{"formula": "NbFeRuPt", "sg": "Pmmm", "xc": "r2SCAN meta-GGA", "absorption of a small sphere in water (400 to 700 nm) [μm²/μm³]": 7.6, "absorption of a small sphere in water (700 to 1350 nm) [μm²/μm³]": 2.9}
{"formula": "Y3Ag3SnSe8", "sg": "R-3m", "xc": "r2SCAN+rVV10", "absorption of a small sphere in water (400 to 700 nm) [μm²/μm³]": 4.2, "absorption of a small sphere in water (700 to 1350 nm) [μm²/μm³]": 0.88}
{"formula": "BiIn₂", "sg": "I4/mmm", "xc": "r2SCAN+rVV10", "absorption of a small sphere in water (400 to 700 nm) [μm²/μm³]": 8.0, "absorption of a small sphere in water (700 to 1350 nm) [μm²/μm³]": 1.8}
{"formula": "Be₁₅Cu₈Ta₆", "sg": "Fm3̄m", "xc": "r2SCAN meta-GGA", "absorption of a small sphere in water (400 to 700 nm) [μm²/μm³]": 14, "absorption of a small sphere in water (700 to 1350 nm) [μm²/μm³]": 3.6}
{"formula": "Sr3Pd8Cu", "sg": "R3m", "xc": "r2SCAN meta-GGA", "absorption of a small sphere in water (400 to 700 nm) [μm²/μm³]": 21, "absorption of a small sphere in water (700 to 1350 nm) [μm²/μm³]": 5.5}
{"formula": "AlRu₂Sc", "sg": "Imm2", "xc": "r2SCAN meta-GGA", "absorption of a small sphere in water (400 to 700 nm) [μm²/μm³]": 11, "absorption of a small sphere in water (700 to 1350 nm) [μm²/μm³]": 3.5}
{"formula": "Mg₂NiPt", "sg": "I4/mmm", "xc": "r2SCAN meta-GGA", "absorption of a small sphere in water (400 to 700 nm) [μm²/μm³]": 20, "absorption of a small sphere in water (700 to 1350 nm) [μm²/μm³]": 4.4}
{"formula": "AuLa₄PTe₂", "sg": "P2/m", "xc": "r2SCAN+rVV10", "absorption of a small sphere in water (400 to 700 nm) [μm²/μm³]": 12, "absorption of a small sphere in water (700 to 1350 nm) [μm²/μm³]": 15}
{"formula": "NbGe2", "sg": "Fddd", "xc": "r2SCAN meta-GGA", "absorption of a small sphere in water (400 to 700 nm) [μm²/μm³]": 9.2, "absorption of a small sphere in water (700 to 1350 nm) [μm²/μm³]": 3.2}
{"formula": "AuBa₂In₂", "sg": "C2/m", "xc": "r2SCAN meta-GGA", "absorption of a small sphere in water (400 to 700 nm) [μm²/μm³]": 22, "absorption of a small sphere in water (700 to 1350 nm) [μm²/μm³]": 8.0}
{"formula": "Ag₂InSr₃", "sg": "P4/mmm", "xc": "r2SCAN meta-GGA", "absorption of a small sphere in water (400 to 700 nm) [μm²/μm³]": 32, "absorption of a small sphere in water (700 to 1350 nm) [μm²/μm³]": 9.8}
{"formula": "Bi₂NiY", "sg": "P4/nmm", "xc": "r2SCAN meta-GGA", "absorption of a small sphere in water (400 to 700 nm) [μm²/μm³]": 19, "absorption of a small sphere in water (700 to 1350 nm) [μm²/μm³]": 6.3}